Calculated properties

Cs2ReCl6 (Fm-3m), neutral Cs vacancy (V(Cs)), 36-atom cell, from the pure elements by PET-OMat-S (machine-learned potential) -> energy of formation 3.6 eV
NbWMoSi6 (I4mm), neutral antisite Mo on the W sublattice (Mo(W)), 36-atom cell, from the pure elements by BLYP (remark: doubtful: it includes the strain energy of another functional's geometry) -> energy of formation -0.4 eV
CSi5 (P-6m2), neutral C vacancy (V(C)), 36-atom cell, C-rich by DFT (PBEsol) (remark: doubtful: a label or description may not fit the structure that was computed) -> energy of formation -1.2 eV
Cd3ZnS4 (P-43m), neutral Cd vacancy, 32-atom cell, from the pure elements by DFT-LDA (remark: doubtful: it includes the strain energy of another functional's geometry) -> energy of formation 4.3 eV
Ge2CO2 (I-4m2), neutral antisite Ge on the C sublattice (Ge(C)), 25-atom cell, from the pure elements by PBE+D3(BJ) -> energy of formation 3.0 eV
ordered ZnSi0.5Ge0.5As2 (I-4), neutral As vacancy (V(As)), 40-atom cell, from the pure elements by DFT (PBE) (remark: doubtful) -> energy of formation 2.1 eV
MgMo4Al (C2/m), neutral Al-on-Mg antisite, 36-atom cell, from the pure elements by PET-OMat-S (machine-learned potential) -> energy of formation -1.4 eV
Y2TeO6 (R-3), neutral interstitial H (H(i)), 36-atom cell, from the pure elements by LAK (remark: doubtful: it includes the strain energy of another functional's geometry) -> energy of formation 0.9 eV
CuGaAl4O8 (F-43m), neutral O vacancy (V(O)) (next to 3 Al and 1 Cu), 28-atom cell, from the pure elements by vdW-DF-cx (remark: doubtful: it includes the strain energy of another functional's geometry) -> energy of formation 4.6 eV
Si7Ge (P-43m), neutral Ge-on-Si antisite (next to 1 Ge and 3 Si), 32-atom cell, Ge-rich by PET-OMat-S (machine-learned potential) -> energy of formation 0.1 eV
Ge3Si5 (P3m1), neutral Si vacancy (site 4 of 5), 32-atom cell, Si-rich by DFT (PBEsol) (remark: doubtful: it includes the strain energy of another functional's geometry) -> energy of formation 2.5 eV
KLiMnO2 (C2/m), neutral O vacancy (5-fold site), 30-atom cell, from the pure elements by DFT-LDA -> energy of formation 5.8 eV
ordered Al1.5Ga0.5O3 (R3), neutral interstitial H (H(i)), 40-atom cell, from the pure elements by SevenNet-0+D3(BJ) (machine-learned potential) -> energy of formation 1.6 eV
YScSi2O7 (C2), neutral Si vacancy (V(Si)), 33-atom cell, from the pure elements by r²SCAN+rVV10 (remark: doubtful: it includes the strain energy of another functional's geometry) -> energy of formation 16.0 eV
PdNiAs (P31m), neutral Pd vacancy, 27-atom cell, from the pure elements by PET-OMat-S (machine-learned potential) -> energy of formation 0.4 eV
ordered Ge0.75Si0.25O2 (Cmmm), neutral antisite Si on the Ge sublattice (Si(Ge)) (site 1 of 2), 24-atom cell, from the pure elements by revPBE+D3(BJ) (remark: doubtful: it includes the strain energy of another functional's geometry) -> energy of formation -3.0 eV
HfGeTe4 (Cmc21), neutral Ge vacancy (V(Ge)), 36-atom cell, from the pure elements by MACE-MPA-0+D3(BJ) (machine-learned potential) -> energy of formation 1.3 eV
Na6HgSb (P-6m2), neutral interstitial O (O(i)), 24-atom cell, from the pure elements by DFT (PBE) (remark: doubtful: it includes the strain energy of another functional's geometry) -> energy of formation -3.6 eV
K (Fm-3m), neutral interstitial O (O(i)), 27-atom cell, from the pure elements by MACE-MPA-0 (machine-learned potential) -> energy of formation -3.3 eV
CrMnB2 (Amm2), neutral antisite Mn on the Cr sublattice (Mn(Cr)), 24-atom cell, from the pure elements by DFT (PBEsol) -> energy of formation 0.1 eV
bcc Fe (Im-3m), neutral vacancy (V(Fe)), 32-atom cell, from the pure elements by DFT (PBE) -> energy of formation 2.3 eV; vs measured: Fe (α, Im-3m): vacancy formation energy 1.6 eV (paramagnetic)
LaCuOSe (P4/nmm), neutral La vacancy, 32-atom cell, from the pure elements by r2SCAN meta-GGA -> energy of formation 9.2 eV
NbSi2C3 (P3m1), neutral Si vacancy (V(Si)) (site 2 of 2), 24-atom cell, from the pure elements by MS2 (remark: doubtful: it includes the strain energy of another functional's geometry) -> energy of formation 4.9 eV
MgZn3O4 (Pm), neutral Li interstitial, 32-atom cell, from the pure elements by DFT (PBEsol) -> energy of formation 0.0 eV